Compound & Space group & Theory & Remark & Energy of mixing ΔE_mix (reference states: Fe3Ge and Co3Ge, both in space group Pm-3m) [meV atom⁻¹] \\
\hline
tetragonal FeCo2Ge & P4/mmm & DFT (PBEsol) & doubtful: the cell and its end members may not have kept one structure & -38.37 \\